Computed values

Within optB86b-vdW, Sr₂Rh₄BiSb₃ (C222) is found to have a DOS near EF (about ±0.4 eV) of 0.664 states/eV per atom.
Within PET-OMat-S (machine-learned potential), Pd-site In (InPd) (12-fold site) in PdNi₂Ge₂ (P1) (sublattice concentration 1/6) is found to have a substitution energy E_sub of 1.48 eV.
Within MS-B86bl, the (10-10) surface of SrAu2AgZn2 (P-3m1) (7.7 Å film) (remark: doubtful: it includes the strain energy of another functional's geometry) is found to have a surface energy σ of 0.96 J m-2.
Within r2SCAN+SOC, Nb-site Cd (CdNb) in alpha-NbPd₃ (Cd doping level: 20%) is found to have a DOS near EF (about ±0.4 eV) of 0.502 states/eV per atom.
In₂Se (0001) (P6₃/mmc) (5.6 Å thick film) was studied in PBEsol, where its E_vac − E_VBM equals 4.68 eV.
Within PBEsol, Nb substituting for W in CaWO4 (C2/c) (1 in 4) is found to have a calculated widest gap in the density of states around EF of 3.796 eV and a calculated energy gap between occupied and unoccupied states of 0.000 eV.
Within PBEsol, Co₄Pd₅Ni₄ (I4/m) is found to have a volume of 12.2 A^3/atom.
A neutral Fe vacancy defect (VFe) in Sr₃Fe₂O₄Cl₂ (I4/mmm) (33 atoms per supercell) was studied in r2SCAN, where its DOS near EF (about ±0.4 eV) equals 0.139 states/eV per atom, its spin polarization near EF equals -9.92 %, its total spin magnetic moment of the cell equals 18.63 μ_B and its maximum site-projected spin moment equals 3.389 μ_B.